First-principles data

At the r2SCAN meta-GGA level, N_O in a-In2O3 (charge state 0, N–In bond lengths 2.17, 2.20 and 2.21 Å) (remark: a learned potential made the glass) shows a Bader charge on that N atom of -1.14 e.
At the r2SCAN meta-GGA level, N_O in amorphous In-Zn oxide (In:Zn = 2:1) (charge 0, with N bonded to Zn at 2.03 Å, In at 2.19 Å, In at 2.22 Å, In at 2.32 Å) (remark: a learned potential made the glass) shows a Bader charge on that N atom of -1.24 e.
According to r2SCAN meta-GGA, N on O's site in amorphous In-Ga-Zn oxide (In:Ga:Zn = 2:1:1) (charge 0, with N bonded to In at 2.04 Å, In at 2.08 Å, In at 2.11 Å) (remark: a learned potential made the glass) has a Bader charge on that N atom of -1.07 e.
At the r2SCAN meta-GGA level, the nitrogen-on-oxygen substitutional defect in amorphous indium-gallium-zinc oxide (In:Ga:Zn molar ratio of 1:4:1) (net defect charge 0, nitrogen forming bonds of 1.90 and 1.92 Å to gallium and 2.27 Å to indium) (remark: a learned potential made the glass) shows a Bader charge on that N atom of -1.16 e.
At the r2SCAN meta-GGA level, the nitrogen-on-oxygen substitutional defect in InGaZnO4 (amorphous, low density, 5.53 g/cm³) (charge 0, with N bonded to Ga at 1.87 Å, Zn at 1.95 Å, In at 2.17 Å) (remark: a learned potential made the glass) shows a Bader charge on that N atom of -1.18 e.
At the r2SCAN meta-GGA level, N on O's site in amorphous In-Ga-Zn oxide (In:Ga:Zn = 3:2:1) (charge 0, with N bonded to Ga at 1.89 Å, Ga at 1.92 Å, In at 2.34 Å) (remark: a learned potential made the glass) shows a Bader charge on that N atom of -1.21 e.
At the r2SCAN meta-GGA level, the nitrogen-on-oxygen substitutional defect in amorphous indium-gallium-zinc oxide (In:Ga:Zn molar ratio of 1:1:4) (defect of charge 0, N–Ga, N–Zn and N–Zn bonds 1.89, 1.90 and 1.91 Å long, respectively) (remark: a learned potential made the glass) shows a Bader charge on that N atom of -1.14 e.
At the r2SCAN meta-GGA level, the nitrogen-on-oxygen substitutional defect in amorphous indium-gallium-zinc oxide (In:Ga:Zn molar ratio of 2:1:3) (charge 0, with N bonded to Zn at 1.95 Å, Zn at 2.03 Å, In at 2.26 Å, In at 2.37 Å) (remark: a learned potential made the glass) shows a Bader charge on that N atom of -1.19 e.
At the r2SCAN meta-GGA level, N_O in amorphous In-Zn oxide (In:Zn = 1:1) (charge 0, with N bonded to Zn at 1.96 Å, Zn at 1.98 Å, Zn at 2.05 Å, In at 2.09 Å) (remark: a learned potential made the glass) shows a Bader charge on that N atom of -1.21 e.
At the r2SCAN meta-GGA level, N_O in amorphous In-Ga oxide (In:Ga = 3:1) (net defect charge 0, nitrogen forming bonds of 1.86 and 2.00 Å to gallium and 2.14 Å to indium) (remark: a learned potential made the glass) shows a Bader charge on that N atom of -1.13 e.
At the r2SCAN meta-GGA level, N_O in amorphous In-Zn oxide (In:Zn = 1:5) (charge 0, with N bonded to Zn at 1.93 Å, Zn at 1.94 Å, Zn at 1.95 Å, Zn at 1.97 Å) (remark: a learned potential made the glass) shows a Bader charge on that N atom of -1.29 e.
At the r2SCAN meta-GGA level, N on O's site in amorphous In-Ga-Zn oxide (In:Ga:Zn = 2:2:1) (charge 0, with N bonded to Ga at 1.87 Å, Ga at 1.90 Å, Zn at 1.94 Å) (remark: a learned potential made the glass) shows a Bader charge on that N atom of -1.16 e.
At the r2SCAN meta-GGA level, N_O in amorphous In-Ga oxide (In:Ga = 1:5) (net defect charge 0, nitrogen forming bonds of 1.92 and 1.98 Å to gallium and 2.18 Å to indium) (remark: a learned potential made the glass) shows a Bader charge on that N atom of -1.14 e.
At the r2SCAN meta-GGA level, N_O in amorphous In-Ga oxide (In:Ga = 2:1) (charge 0, with N bonded to In at 2.15 Å, In at 2.19 Å, In at 2.20 Å, In at 2.33 Å) (remark: a learned potential made the glass) shows a Bader charge on that N atom of -1.17 e.
At the r2SCAN meta-GGA level, N on O's site in amorphous In-Ga-Zn oxide (In:Ga:Zn = 1:3:2) (charge 0, with N bonded to Ga at 1.92 Å, In at 2.12 Å, In at 2.12 Å) (remark: a learned potential made the glass) shows a Bader charge on that N atom of -1.14 e.